C4H6As10 in P2_1/c by r2SCAN+D3(BJ) => density 3.820 g/cm³, mean distance to the nearest neighbour 1.687 Å, lattice constant a 3.991 Å, lattice constant b 15.59 Å, lattice constant c 11.25 Å, β of the conventional cell 93.85 °
Hg2Pb3S4Se in I-4m2 by HSE06 => density 6.328 g/cm³, mean distance to the nearest neighbour 2.706 Å, lattice constant a 4.443 Å, lattice constant c 32.70 Å, mean distance from the Pb site to its 4 nearest neighbours 2.875 Å
HfS2 in Pca21 by HSE06 => density 6.893 g/cm³, mean distance to the nearest neighbour 2.516 Å, lattice constant a 6.343 Å, lattice constant b 6.027 Å, lattice constant c 6.116 Å, mean distance from the S site to its first shell of neighbours 2.598 Å; vs experiment: HfS2 (P-3m1): density 6.03 g/cm³
Ag3Sb2 in Ibam by r2SCAN => density 8.325 g/cm³, mean distance to the nearest neighbour 2.811 Å, lattice constant a 6.773 Å, lattice constant b 11.43 Å, lattice constant c 5.842 Å, mean distance from the Ag site to its 10 nearest neighbours 3.066 Å
Pb2Bi2S5 in P-3m1, ordering with P-3m1 symmetry, 0% of pairs unlike by rev-vdW-DF2 => density 7.139 g/cm³, mean distance to the nearest neighbour 2.831 Å, lattice constant a 4.188 Å, lattice constant c 30.40 Å; vs experiment: Pb2Bi2S5 (cosalite, Pnma): density 6.76 g/cm³
La3Si4Sn2 in C2/m by r2SCAN => density 5.667 g/cm³, mean distance to the nearest neighbour 2.698 Å, lattice constant a 12.16 Å, lattice constant b 4.188 Å, lattice constant c 9.091 Å, β of the conventional cell 104.0 °
LuGa2Al2 in I4/mmm by r2SCAN => density 6.677 g/cm³, mean distance to the nearest neighbour 2.612 Å, lattice constant a 4.059 Å, lattice constant c 11.12 Å, mean distance from the Lu site to its 16 nearest neighbours 3.277 Å
Ta8Nb2MnMo in I4/mmm by r2SCAN => density 14.36 g/cm³, mean distance to the nearest neighbour 2.783 Å, lattice constant a 4.569 Å, lattice constant c 19.77 Å, mean distance from the Mn site to its 8 nearest neighbours 2.745 Å
Sc2GaSb in Cmcm by r2SCAN => density 5.115 g/cm³, mean distance to the nearest neighbour 2.797 Å, lattice constant a 4.155 Å, lattice constant b 21.86 Å, lattice constant c 4.024 Å, mean distance from the Ga site to its 9 nearest neighbours 2.872 Å
Pt5Ni3 in Cmmm, antiferromagnetic order between adjacent (100) planes by PBEsol => density 17.86 g/cm³, mean distance to the nearest neighbour 2.611 Å
Mg4Sn3GeP8 in P1 by r2SCAN => density 3.315 g/cm³, mean distance to the nearest neighbour 2.457 Å, lattice constant a 6.682 Å, lattice constant b 7.020 Å, lattice constant c 8.264 Å, mean distance from the P site to its 4 nearest neighbours 2.508 Å
TiPt3Zn2 in P4/mmm by PBEsol => density 14.76 g/cm³, mean distance to the nearest neighbour 2.673 Å, lattice constant a 2.828 Å, lattice constant c 10.75 Å, mean distance from the Ti site to its 12 nearest neighbours 2.755 Å
cubic CdSe in F-43m, ε_biax = +2.4% in the (110) plane by HSE06 => density 5.332 g/cm³, mean distance to the nearest neighbour 2.677 Å, shortest distance from Se to its first shell of neighbours 2.677 Å, longest distance from Se to its first shell of neighbours 2.696 Å, strain normal to the (110) plane -2.154 %; vs experiment: unstrained CdSe (zincblende, F-43m): density 5.67 g/cm³
La2FeAlSe6 in Fm-3m by PBEsol => density 6.222 g/cm³, mean distance to the nearest neighbour 2.582 Å, lattice constant a 9.622 Å, mean distance from the Se site to its 2 nearest neighbours 2.405 Å
C16H22Br6F2N2Pb in P-1 by HSE06+D3 => density 2.558 g/cm³, mean distance to the nearest neighbour 1.332 Å, lattice constant a 7.348 Å, lattice constant b 8.190 Å, lattice constant c 11.15 Å, mean distance from the Pb site to its 6 nearest neighbours 2.705 Å
V15Fe in Cmmm by r2SCAN => density 6.539 g/cm³, mean distance to the nearest neighbour 2.543 Å, lattice constant a 5.926 Å, lattice constant b 8.357 Å, lattice constant c 8.410 Å, mean distance from the Fe site to its 8 nearest neighbours 2.536 Å
Ca4SSe3 in Cmmm by r2SCAN => density 3.498 g/cm³, mean distance to the nearest neighbour 2.925 Å, lattice constant a 8.323 Å, lattice constant b 11.77 Å, lattice constant c 4.161 Å, mean distance from the Ca site to its 6 nearest neighbours 2.943 Å
VCr5Sn2 in P-4m2 by r2SCAN => density 8.337 g/cm³, mean distance to the nearest neighbour 2.426 Å, lattice constant a 4.787 Å, lattice constant c 4.765 Å, mean distance from the Cr site to its first shell of neighbours 2.761 Å
Pb6Ge4Se4TeS5 in Pm by r2SCAN => density 6.697 g/cm³, mean distance to the nearest neighbour 2.727 Å, lattice constant a 7.585 Å, lattice constant b 4.126 Å, lattice constant c 17.04 Å, β of the conventional cell 96.58 °
naquite (FeSi), uniaxially strained by +3% along [110] by HSE06 => density 6.505 g/cm³, mean distance to the nearest neighbour 2.251 Å, shortest distance from Fe to its first shell of neighbours 2.233 Å, longest distance from Fe to its first shell of neighbours 2.744 Å, mean transverse strain -0.581 %; vs experiment: unstrained FeSi (P213): density 6.162 g/cm³ (X-ray)
BaHfS4 in C2/c by HSE06 => density 4.118 g/cm³, mean distance to the nearest neighbour 2.384 Å, lattice constant a 7.115 Å, lattice constant b 17.68 Å, lattice constant c 5.721 Å, β of the conventional cell 95.39 °
B1 CdO, uniaxially strained by +0.75% along [001] by r2SCAN => density 8.068 g/cm³, mean distance to the nearest neighbour 2.356 Å, shortest distance from Cd to its first shell of neighbours 2.356 Å, longest distance from Cd to its first shell of neighbours 2.380 Å, mean transverse strain -0.236 %; vs experiment: unstrained CdO (Fm-3m): density 8.15 g/cm³ (293 K, crystalline)
VW4Ge3 in I4/mcm by r2SCAN => density 14.12 g/cm³, mean distance to the nearest neighbour 2.549 Å, lattice constant a 9.826 Å, lattice constant c 4.891 Å, mean distance from the Ge site to its 10 nearest neighbours 2.662 Å
TiGaBr6 in R-3 by PBEsol => density 4.776 g/cm³, mean distance to the nearest neighbour 2.528 Å, lattice constant a 6.435 Å, lattice constant c 17.36 Å, mean distance from the Br site to its 2 nearest neighbours 2.573 Å